Calculated properties

B + Si system (two neutral atoms in free space), stationary Si atom bombarded by B at the stated lab energy, classical treatment, repulsive wall only, lowest state found; scalar-relativistic r2SCAN (remark: not checked against measurements); nuclear stopping cross section at 138 eV: 95.5 eV Å²; nuclear stopping cross section at 415 eV: 139 eV Å²; nuclear stopping cross section at 1385 eV: 186 eV Å²; nuclear stopping cross section at 4155 eV: 189 eV Å²
Ga + Y system (two neutral atoms in free space), stationary Ga atom bombarded by Y at the stated lab energy, classical treatment, repulsive wall only, lowest state found; scalar-relativistic r2SCAN (remark: not checked against measurements); nuclear stopping cross section at 228 eV: 479 eV Å²; nuclear stopping cross section at 683 eV: 872 eV Å²; nuclear stopping cross section at 2275 eV: 1590 eV Å²; nuclear stopping cross section at 6825 eV: 2530 eV Å²
Cr + Ag system (two neutral atoms in free space), stationary Cr atom bombarded by Ag at the stated lab energy, classical treatment, repulsive wall only, lowest state found; scalar-relativistic r2SCAN (remark: not checked against measurements); nuclear stopping cross section at 307 eV: 552 eV Å²; nuclear stopping cross section at 922 eV: 1020 eV Å²; nuclear stopping cross section at 3075 eV: 1870 eV Å²; nuclear stopping cross section at 9224 eV: 2970 eV Å²
F + Cr system (two neutral atoms in free space), stationary Cr atom bombarded by F at the stated lab energy, classical treatment, repulsive wall only, lowest state found; scalar-relativistic r2SCAN (remark: not checked against measurements); nuclear stopping cross section at 137 eV: 117 eV Å²; nuclear stopping cross section at 410 eV: 199 eV Å²; nuclear stopping cross section at 1365 eV: 331 eV Å²; nuclear stopping cross section at 4096 eV: 427 eV Å²
Ga + Pt system (two neutral atoms in free space), stationary Pt atom bombarded by Ga at the stated lab energy, classical treatment, repulsive wall only, lowest state found; scalar-relativistic r2SCAN (remark: not checked against measurements); nuclear stopping cross section at 136 eV: 241 eV Å²; nuclear stopping cross section at 407 eV: 473 eV Å²; nuclear stopping cross section at 1357 eV: 893 eV Å²; nuclear stopping cross section at 4072 eV: 1510 eV Å²
an isolated pair of neutral I and Ba atoms, lowest electronic state found, classical scattering by the repulsive part of the potential, I striking Ba at rest, by laboratory energy; scalar-relativistic r2SCAN (remark: not checked against measurements); nuclear stopping cross section at 192 eV: 651 eV Å²; nuclear stopping cross section at 577 eV: 1180 eV Å²; nuclear stopping cross section at 1924 eV: 2110 eV Å²; nuclear stopping cross section at 5772 eV: 3320 eV Å²
S + Mn system (two neutral atoms in free space), stationary S atom bombarded by Mn at the stated lab energy, classical treatment, repulsive wall only, lowest state found; scalar-relativistic r2SCAN (remark: not checked against measurements); nuclear stopping cross section at 271 eV: 378 eV Å²; nuclear stopping cross section at 814 eV: 685 eV Å²; nuclear stopping cross section at 2714 eV: 1130 eV Å²; nuclear stopping cross section at 8141 eV: 1560 eV Å²
an isolated pair of neutral Mg and Ti atoms, lowest electronic state found, classical scattering by the repulsive part of the potential, Mg striking Ti at rest, by laboratory energy; scalar-relativistic r2SCAN (remark: not checked against measurements); nuclear stopping cross section at 151 eV: 208 eV Å²; nuclear stopping cross section at 452 eV: 329 eV Å²; nuclear stopping cross section at 1508 eV: 489 eV Å²; nuclear stopping cross section at 4523 eV: 648 eV Å²
an isolated pair of neutral Cl and Rh atoms, lowest electronic state found, classical scattering by the repulsive part of the potential, Rh striking Cl at rest, by laboratory energy; scalar-relativistic r2SCAN (remark: not checked against measurements); nuclear stopping cross section at 390 eV: 549 eV Å²; nuclear stopping cross section at 1171 eV: 1050 eV Å²; nuclear stopping cross section at 3903 eV: 1860 eV Å²; nuclear stopping cross section at 11709 eV: 2720 eV Å²
Ge + Pt system (two neutral atoms in free space), stationary Ge atom bombarded by Pt at the stated lab energy, classical treatment, repulsive wall only, lowest state found; scalar-relativistic r2SCAN (remark: not checked against measurements); nuclear stopping cross section at 369 eV: 675 eV Å²; nuclear stopping cross section at 1106 eV: 1340 eV Å²; nuclear stopping cross section at 3686 eV: 2520 eV Å²; nuclear stopping cross section at 11058 eV: 4240 eV Å²
an isolated pair of neutral F and Ne atoms, lowest electronic state found, classical scattering by the repulsive part of the potential, F striking Ne at rest, by laboratory energy; scalar-relativistic r2SCAN (remark: not checked against measurements); nuclear stopping cross section at 194 eV: 157 eV Å²; nuclear stopping cross section at 582 eV: 251 eV Å²; nuclear stopping cross section at 1941 eV: 371 eV Å²; nuclear stopping cross section at 5824 eV: 415 eV Å²
Zr + Pb system (two neutral atoms in free space), stationary Pb atom bombarded by Zr at the stated lab energy, classical treatment, repulsive wall only, lowest state found; scalar-relativistic r2SCAN (remark: not checked against measurements); nuclear stopping cross section at 144 eV: 353 eV Å²; nuclear stopping cross section at 432 eV: 669 eV Å²; nuclear stopping cross section at 1440 eV: 1270 eV Å²; nuclear stopping cross section at 4321 eV: 2100 eV Å²
Se + Hf system (two neutral atoms in free space), stationary Hf atom bombarded by Se at the stated lab energy, classical treatment, repulsive wall only, lowest state found; scalar-relativistic r2SCAN (remark: not checked against measurements); nuclear stopping cross section at 144 eV: 293 eV Å²; nuclear stopping cross section at 433 eV: 559 eV Å²; nuclear stopping cross section at 1442 eV: 1050 eV Å²; nuclear stopping cross section at 4327 eV: 1760 eV Å²
an isolated pair of neutral Sr and Ir atoms, lowest electronic state found, classical scattering by the repulsive part of the potential, Ir striking Sr at rest, by laboratory energy; scalar-relativistic r2SCAN (remark: not checked against measurements); nuclear stopping cross section at 319 eV: 671 eV Å²; nuclear stopping cross section at 958 eV: 1350 eV Å²; nuclear stopping cross section at 3194 eV: 2620 eV Å²; nuclear stopping cross section at 9581 eV: 4340 eV Å²
F + Rb system (two neutral atoms in free space), stationary F atom bombarded by Rb at the stated lab energy, classical treatment, repulsive wall only, lowest state found; scalar-relativistic r2SCAN (remark: not checked against measurements); nuclear stopping cross section at 550 eV: 452 eV Å²; nuclear stopping cross section at 1650 eV: 816 eV Å²; nuclear stopping cross section at 5499 eV: 1330 eV Å²; nuclear stopping cross section at 16496 eV: 1780 eV Å²
N + Fe system (two neutral atoms in free space), stationary N atom bombarded by Fe at the stated lab energy, classical treatment, repulsive wall only, lowest state found; scalar-relativistic r2SCAN (remark: not checked against measurements); nuclear stopping cross section at 499 eV: 290 eV Å²; nuclear stopping cross section at 1496 eV: 528 eV Å²; nuclear stopping cross section at 4987 eV: 868 eV Å²; nuclear stopping cross section at 14961 eV: 1090 eV Å²